Calculated properties

| compound | system | method | remark | binding energy to the surface (negative if bound) [eV] |
|---|---|---|---|---|
| EtI adsorbed on Si(100)-(2×1), with one OH and one H on each dimer, and every OH on the same side of the row | adsorbed as the whole molecule, 0.85 per square nanometre | HSE06-D3//r2SCAN+rVV10 | not checked against measurements | -0.53 |